Simulation summary

[rev-vdW-DF2//r2SCAN+rVV10] initially clean m-ZrO2(001) after O → 2 Br exchange at 5.6 O/nm² (rearranged structure), removal of one surface atom as ZrBr4(g), 1.07 nm^2 surface supercell (remark: not checked against measurements; a rebuilt layer, which a real surface needn't reach; an upper bound): lowest-energy removal cost among the sites examined, any ligands taken off the surface = 1.91 eV